| compound | case | theory | remark | result |
|---|---|---|---|---|
| gaseous TiClBr | name: bromochlorotitanium | CCSD(T)//ωB97X-D3(BJ) | not checked against measurements | IE_ad 8.04 eV; vertical electron affinity EA_v 1.37 eV |
| gaseous MnCl(CO)4 | name: tetracarbonylchloromanganese | ωB97M-V//ωB97X-D3(BJ) | not checked against measurements; far from the other functionals | IE_ad 7.27 eV |
| gaseous GaMe2(NMe2) | name: (dimethylamido)dimethylgallium | r²SCAN-D4//ωB97X-D3(BJ) | not checked against measurements | IE_ad 7.24 eV |
| gaseous ZnFCl | name: chlorofluorozinc | r²SCAN-D4//ωB97X-D3(BJ) | not checked against measurements | IE_ad 11.83 eV; vertical electron affinity EA_v 0.38 eV; electron affinity E(optimized neutral) − E(optimized anion) 1.11 eV; anion VDE 2.39 eV |
| gaseous Sn(NH2)3 | name: triamidotin | ωB97M-V//ωB97X-D3(BJ) | not checked against measurements; a structure keeps a stray imaginary mode | IE_ad 6.56 eV |
| gaseous Fe(CO)2 | name: dicarbonyliron | ωB97M-V//ωB97X-D3(BJ) | unsure, as CCSD(T) disagrees | IE_ad 6.28 eV |
| gaseous Cp | name: cyclopentadienyl radical | PBE0-D3(BJ)//ωB97X-D3(BJ) | - | IE_ad 8.24 eV |
| gaseous In(MeCp) | name: (methylcyclopentadienyl)indium | CCSD(T)//ωB97X-D3(BJ) | not checked against measurements; a structure keeps a stray imaginary mode | IE_ad 7.60 eV |
| gaseous CoMe2 | name: dimethylcobalt | B2GP-PLYP-D3(BJ)//ωB97X-D3(BJ) | not checked against measurements; spin-contaminated | IE_ad 7.80 eV; electron affinity E(optimized neutral) − E(optimized anion) 0.98 eV; anion VDE 0.83 eV |
| gaseous SiFClI | name: chlorofluoroiodosilyl radical | PBE0-D3(BJ)//ωB97X-D3(BJ) | - | IE_ad 7.92 eV |
| gaseous WF5(NEtMe) | name: (ethylmethylamido)pentafluorotungsten | B2GP-PLYP-D3(BJ)//ωB97X-D3(BJ) | not checked against measurements; the ion is at best metastable | IE_ad 9.17 eV |
| gaseous VCp | name: (cyclopentadienyl)vanadium | B2GP-PLYP-D3(BJ)//ωB97X-D3(BJ) | this method's mean absolute error is over its lab check's limit | IE_ad 5.63 eV |
| gaseous GaH2Et | name: ethyldihydridogallium | r²SCAN-D4//ωB97X-D3(BJ) | not checked against measurements | IE_ad 8.55 eV; electron affinity E(optimized neutral) − E(optimized anion) 0.29 eV; anion VDE 0.92 eV |
| gaseous FeCpCl | name: chloro(cyclopentadienyl)iron | ωB97M-V//ωB97X-D3(BJ) | not checked against measurements; a ground state's spin is unsure; spin-contaminated | IE_ad 8.43 eV |
| gaseous AsHMe | name: hydrido(methyl)arsenic | PBE0-D3(BJ)//ωB97X-D3(BJ) | - | IE_ad 8.56 eV |
| gaseous TaF4(NH3) | name: amminetetrafluorotantalum | ωB97M-V//ωB97X-D3(BJ) | not checked against measurements | IE_ad 6.48 eV |
| gaseous InCl2(OSiH3) | name: dichloro(siloxo)indium | B2GP-PLYP-D3(BJ)//ωB97X-D3(BJ) | not checked against measurements; the ion is at best metastable | IE_ad 9.98 eV |
| gaseous SiF2I | name: difluoroiodosilyl radical | B2GP-PLYP-D3(BJ)//ωB97X-D3(BJ) | - | IE_ad 8.09 eV |
| gaseous SiHBr | name: bromosilylene | r²SCAN-D4//ωB97X-D3(BJ) | - | IE_ad 8.76 eV |
| gaseous Hf(CH2tBu)Cl2 | name: dichloro(neopentyl)hafnium | ωB97M-V//ωB97X-D3(BJ) | not checked against measurements | adiabatic IE with rearrangement upon ionization 6.13 eV |
| gaseous C2H | name: ethynyl radical | CCSD(T)//ωB97X-D3(BJ) | - | IE_ad 11.59 eV; electron affinity E(optimized neutral) − E(optimized anion) 2.98 eV |
| gaseous RhH2Cl | name: chlorodihydridorhodium | B2GP-PLYP-D3(BJ)//ωB97X-D3(BJ) | not checked against measurements; a species has a lower, rearranged form; a ground state's spin is unsure; spin-contaminated | adiabatic IE with rearrangement upon ionization 9.38 eV |
| gaseous Ti(NCO)(OMe)2 | name: (isocyanato)dimethoxotitanium | ωB97M-V//ωB97X-D3(BJ) | not checked against measurements | IE_ad 7.37 eV |
| gaseous GeH2(SiMe3) | name: dihydrido(trimethylsilyl)germanium | ωB97M-V//ωB97X-D3(BJ) | not checked against measurements | IE_ad 6.83 eV |